Calculated properties

bare bixbyite-type Y2O3(111), reaction Y(SCH3)3* + 3 H* (on O) → Y vacancy holding 3 H + Y(SCH3)3(g) at a top Y atom (originally bonded to 5 O), 1.94 nm² cell; RPBE//r2SCAN+rVV10 (remark: not checked against measurements; a state may be metastable); desorption energy of the etching product: 4.20 eV
amorphous ZrF4 model, reaction ZrI* + 3 F* → Zr vacancy + ZrF3I(g) at a top Zr atom (originally bonded to 6 F), 1.39 nm² cell; HSE06-D3(BJ)//r2SCAN+rVV10 (remark: not checked against measurements; one site of one small amorphous model); desorption energy of the etching product: 2.73 eV